Calculated properties

Crystal; Symmetry; Method; Heat of formation [eV per atom]; observed
Y4In4O11; P1; r2SCAN; -2.71; -
Sr4Ta2O9; #165; HSE06; -3.06; -
Y3AlS6; #36; r²SCAN+rVV10; -2.15; -
LaOsSi3; I4mm; r2SCAN; -0.67; -
NdMg4Ga2; #65; r2SCAN; -0.35; -
TcSi; #198; r2SCAN; -0.52; -
CaPdGe2; #63; r2SCAN; -0.65; -
Zr4AlSnC2; #187; r2SCAN; -0.82; -
LiNi4O8; #12; r²SCAN+U; -0.97; -
FeSi-type ReSi; -; r2SCAN; -0.29; formation enthalpy -52.7 kJ/mol (cubic, 298 K, uncertainty 20.9 kJ/mol)
HoAgGa; #12; r2SCAN; -0.54; -
K4Hf5O12; #164; HSE06; -3.06; -
La6ZrO12; #148; r2SCAN; -3.45; -
NaMgSb; P4/nmm; r2SCAN; -0.66; -
Sc2ZrAg; #123; r2SCAN; -0.12; -
RbLa2Ag3Te8; #99; r²SCAN+rVV10; -0.89; -
MgNi3Si2; #44; r2SCAN; -0.48; -
TcIn; P4/nmm; r²SCAN+rVV10; 0.06; -
Sc4CoPd3; #123; r2SCAN; -0.77; -
HfSe5; #63; r²SCAN+rVV10; -0.75; -
SrCu2O4; #141; r²SCAN+U; -1.33; -
orthorhombic Y2TiO5; Pnma; r²SCAN+rVV10; -3.79; -
Na2In3Ge; #156; r2SCAN; -0.20; -
LaHg2Te; #63; r²SCAN+rVV10; -0.99; -